Q: What does LAK on r2SCAN geometries give for a Zn atom (bonded to 5 O; 3.53 Å from the defect) at an O vacancy with one H 3.4 Å away (charge -1; as H on metal; the missing O was bonded to 3 In and 1 Ga; the metals nearest to the vacant site are Ga at 1.5 Å, Zn at 1.9 Å, Ga at 2.2 Å, Zn at 3.2 Å and Ga at 3.3 Å) in amorphous InGaZnO4 (remark: such values missed their lab check; a learned potential made the glass; metals trap two of the electrons, and in HSE06 such forms are almost never as stable as charge +1)?
A: The nuclear quadrupole coupling constant C_Q of ⁶⁷Zn is 28.9 MHz.

Task: estimate the r2SCAN+rVV10 result for an O atom (bonded to C and Hf, and to Hf of the surface; one of 2 alike) of intact adsorbed Hf(OtBu)4 on hydroxylated m-HfO₂(1̄11) with terminal and bridging OH coverages of 2.3 and 2.3 nm⁻² (adsorption density 0.57 nm⁻²).
Answer: d(O–C) 1.47 Å, d(O–Hf) 2.14 Å, O–Hf bond length to the surface 2.27 Å and height above the topmost non-hydrogen atom of the adsorbate-free surface 0.6 Å

Task: estimate the HISS result for a missing O atom near the interface of Al-doped HfO₂/SiO₂ on an Si(001) substrate (2.3 Å into the amorphous SiO2 from interface 2, the first interface of SiO2 with HfO2, total charge 0, reaction: Si-Si + H2 → Si-H + H-Si) (remark: one path at one site in one model; an end point may not be fully relaxed; the path dips below its start; not checked against measurements).
Answer: energy of the initial state with respect to the neutral site plus free H₂ 0.06 eV

Task: estimate the rev-vdW-DF2 result for the reaction Ru(Me-amd)2* → Ru(CH3NC(CH3)NCH2)(Me-amd)* + H* on Ru(10-15) (Me-amd: N,N'-dimethylacetamidinate) (remark: this method missed its lab check; the barrier may be far too high, as the path may not begin at the reactant's lowest pose).
Answer: activation energy from the adsorbed reactant 0.77 eV